[DFT (PBEsol)] rhombohedral Pt3Cu2(0001) (R-3m), 10.8 Å slab: γ_surf = 1.25 J m-2
[HISS+SOC] BaAgSbSe3 (P21/m), (010) surface, 8.5 Å film (remark: doubtful: it includes the strain energy of another functional's geometry): γ_surf = 0.32 J m-2
[DFT (PBEsol)] SrScAs (I4/mmm), (100) surface, 6.6 Å film: E_vac − EF = 3.03 eV
[HSE06 hybrid DFT] orthorhombic SrPd2Sb(010) (Pnma), 10.6 Å slab: calculated electronic band gap = 0.00 eV